Simulation summary

Task: estimate the r2SCAN with a full core hole result for an O atom (neighbours Ga at 1.84 Å (which has 5 O), Zn at 1.96 Å (4 O), In at 2.09 Å (6 O)) in In-Ga-Zn oxide (amorphous, 1:1:2 metal atomic ratio) (defect-free, quenched sample 1, 1 eV broadening, energy scale calibrated to ZnO's measured peak) (remark: not checked against measurements; a learned potential made the glass).
Answer: O K-edge absorption cross section at the 1st of 2 peaks 1.22 Mb and absolute height of the 2nd of 2 peaks in the oxygen K-edge absorption spectrum 0.93 Mb

Task: estimate the LAK with a full core hole on r2SCAN geometries result for an O atom (neighbours Zn at 2.01 Å (which has 4 O), Zn at 2.03 Å (4 O), In at 2.14 Å (5 O), In at 2.22 Å (5 O)) in In-Ga-Zn oxide (amorphous, 1:1:4 metal atomic ratio) (defect-free, quenched sample 1, 1 eV broadening, energy scale calibrated to ZnO's measured peak) (remark: not checked against measurements; a learned potential made the glass).
Answer: cross-section at the top of the only O K-edge NEXAFS peak 1.20 Mb